Computed values

Formula & Space group & Method & Result \\
\hline
orthorhombic PtTe5 & Cmmm, orthorhombic & r²SCAN+rVV10 & shortest Pt–Te distance 2.68 Å; Te–Te nearest-neighbor distance 2.99 Å \\
monoclinic GaBeNaCl4 & P2_1/m, monoclinic & r²SCAN & shortest Be–Cl distance 2.00 Å; shortest Na–Cl distance 2.76 Å; shortest Ga–Cl distance 2.88 Å \\
tetragonal Rb2N3Br & P4/mbm, tetragonal & r²SCAN+rVV10 & N–N nearest-neighbor distance 1.18 Å; shortest Rb–N distance 3.03 Å; shortest Rb–Br distance 3.56 Å \\
tetragonal Cu2MgNd2 & P4/mbm, tetragonal & r²SCAN & Cu–Cu nearest-neighbor distance 2.67 Å; shortest Nd–Cu distance 2.99 Å; shortest Mg–Cu distance 3.13 Å \\
TaFeIrAl & F-43m & r²SCAN & shortest Fe–Al distance 2.65 Å; shortest Ta–Fe distance 2.65 Å; shortest Ta–Ir distance 2.65 Å \\
orthorhombic InSr3P3 & Cmce, orthorhombic & r²SCAN+rVV10 & shortest In–P distance 2.55 Å; shortest Sr–P distance 3.05 Å \\
monoclinic Sn2NpCl8 & C2/m, monoclinic & r²SCAN+rVV10 & shortest Np–Cl distance 2.54 Å; shortest Sn–Cl distance 2.66 Å \\
cubic AlIrCoNb & F-43m, cubic & r²SCAN & shortest Co–Al distance 2.65 Å; shortest Nb–Ir distance 2.65 Å \\
rhombohedral Pd8MgY3 & R3m, rhombohedral & r²SCAN & Pd–Pd nearest-neighbor distance 2.67 Å; shortest Mg–Pd distance 3.03 Å; shortest Y–Pd distance 3.03 Å \\
La7Ge3 & P63mc & r²SCAN & shortest La–Ge distance 3.11 Å \\
rhombohedral DySm3O6 & R-3, rhombohedral & r²SCAN & shortest Dy–O distance 2.24 Å; shortest Sm–O distance 2.28 Å \\
rhombohedral RhCo3S6 & R-3, rhombohedral & r²SCAN & shortest Co–S distance 2.23 Å; shortest Rh–S distance 2.38 Å \\
trigonal NpScBiO6 & P-31c, trigonal & r²SCAN & shortest Np–O distance 2.07 Å; shortest Sc–O distance 2.11 Å; shortest Bi–O distance 2.39 Å \\
cubic Pt10Mg5Si16 & F-43m, cubic & r²SCAN & Si–Si nearest-neighbor distance 2.37 Å; shortest Pt–Si distance 2.38 Å; shortest Mg–Pt distance 2.76 Å \\
Hf3Ag & Pm-3n & r²SCAN & Hf–Hf nearest-neighbor distance 2.74 Å; shortest Hf–Ag distance 3.06 Å \\
triclinic FeP2TeO8 & P-1, triclinic & r²SCAN+U & shortest P–O distance 1.50 Å; shortest Fe–O distance 1.93 Å; shortest Te–O distance 1.95 Å \\
monoclinic OsCa2Li3O6 & C2/m, monoclinic & r²SCAN & shortest Li–O distance 1.99 Å; shortest Os–O distance 1.99 Å; shortest Ca–O distance 2.31 Å \\
hexagonal Pd2Si & - & r²SCAN & shortest Pd–Si distance 2.41 Å \\
orthorhombic URhKS3 & Cmcm, orthorhombic & r²SCAN & shortest Rh–S distance 2.32 Å; shortest U–S distance 2.69 Å; shortest K–S distance 3.22 Å \\
cubic IrVTaTi & F-43m, cubic & r²SCAN & shortest Ta–V distance 2.71 Å; shortest Ti–Ir distance 2.71 Å; shortest Ti–V distance 2.71 Å \\
triclinic CoFe2V3P6O24 & P1, triclinic & r²SCAN+U & shortest P–O distance 1.48 Å; shortest V–O distance 1.84 Å; shortest Co–O distance 1.97 Å; shortest Fe–O distance 2.08 Å \\
orthorhombic MnLiK2P2 & Ibam, orthorhombic & r²SCAN & shortest Mn–P distance 2.42 Å; shortest Li–P distance 2.62 Å; shortest K–Li distance 3.27 Å \\
hexagonal Sc2TeSe & P-6m2, hexagonal & r²SCAN & shortest Sc–Se distance 2.78 Å; shortest Sc–Te distance 2.92 Å \\
hexagonal AgPd5Y3 & P6_3/mcm, hexagonal & r²SCAN & shortest Y–Pd distance 2.80 Å; Ag–Ag nearest-neighbor distance 2.84 Å; Pd–Pd nearest-neighbor distance 2.84 Å \\
cubic InCu2Ce & Fm-3m, cubic & r²SCAN & shortest Ce–Cu distance 2.92 Å; shortest Cu–In distance 2.92 Å \\
monoclinic ScY2Rb3O6 & C2/m, monoclinic & r²SCAN & shortest Sc–O distance 2.19 Å; shortest Y–O distance 2.30 Å; shortest Rb–O distance 2.85 Å \\
monoclinic Nb2Hf4C3P3 & C2/c, monoclinic & r²SCAN & shortest Nb–C distance 2.27 Å; shortest Hf–C distance 2.30 Å; shortest Nb–P distance 2.60 Å \\
low-temperature Ir2LaSi2 & - & r²SCAN & shortest Ir–Si distance 2.41 Å; shortest La–Si distance 3.21 Å \\
monoclinic Ce6N5 & C2/m, monoclinic & r²SCAN & shortest Ce–N distance 2.44 Å \\
hexagonal BiCuSr & P6_3/mmc, hexagonal & r²SCAN+rVV10 & shortest Cu–Bi distance 2.66 Å; shortest Sr–Bi distance 3.46 Å \\
orthorhombic Al2Ir2Ca3 & Pbcm, orthorhombic & r²SCAN & shortest Ir–Al distance 2.49 Å; shortest Ca–Al distance 2.94 Å; shortest Ca–Ir distance 2.95 Å \\
triclinic C10H12N4O2SZn & P-1, triclinic & r²SCAN+rVV10 & shortest N–H distance 1.02 Å; shortest C–H distance 1.08 Å; shortest C–O distance 1.26 Å; shortest C–N distance 1.30 Å; N–N nearest-neighbor distance 1.34 Å; shortest C–S distance 1.73 Å \\